DFT results

PBEsol ΔSCF on r²SCAN+rVV10 geometries gives an O atom (bonded to C and Al, and to W of the surface) of intact adsorbed AlMe2(OiPr) on clean W(110) (surface coverage 0.88 nm⁻²) (remark: not checked against measurements; at best metastable, as a reacted form is lower) a core-level O 1s binding-energy shift (relative to O bonded to C and Al in gaseous AlMe2(OiPr), after adding the adsorbate-free surface's work function) of -0.16 eV.
r²SCAN predicts that a defect pair of F at an interstitial site and F at an interstitial site in alpha-GaN (charge -2, Cs symmetry, local vibrational mode: the 3rd highest of 3 found about its light atoms, shared by the defect's F and F, in a phonon gap) has a proportion of the vibrational mode's kinetic energy carried by the other atom of the defect's F pair of 0.30, a fraction of the mode's kinetic energy on one of the two F atoms of the defect of 0.28, a squared amplitude of the normalized mass-weighted eigenvector on a Ga atom 1.91 Å from the defect F of 0.10, a fraction of the mode's kinetic energy on a nearby N atom of 0.04, a squared amplitude of the normalized mass-weighted eigenvector on a Ga atom 2.23 Å from the defect F of 0.02 and a vibration angle from the c-axis for the other defect F atom of 73 degrees.
GGA-PBEsol predicts that W replacing Ru at the coincidence heterointerface of RuAl(110) and the Ta-terminated (0001) face of WC-prototype TaN (one impurity atom per 1.51 nm², near-coincidence match of 6:10 surface cells, in-plane rotation 24.7°, misfit accommodated by straining TaN 1.6% and -0.5%) (remark: the same calculation in r2SCAN missed its lab check; an idealized interface, with no sites tried inside the TaN; the conductor would break within itself first) has a Rice-Wang embrittlement energy per solute atom, signed negative for embrittlers and positive for cohesion enhancers, solute ending up on the RuAl fracture surface of -0.90 eV.
r²SCAN-D4//ωB97X-D3(BJ) predicts that an intermediate of the gas-phase ligand exchange Ta(N(CH3)2)5 + Al(CH3)3 → Ta(N(CH3)2)4(CH3) + Al(N(CH3)2)(CH3)2 (singlet spin state, old bonds retained alongside the new) (remark: not checked against measurements) has an enthalpy at 298 K with respect to the infinitely separated reactants of -75.7 kJ mol⁻¹.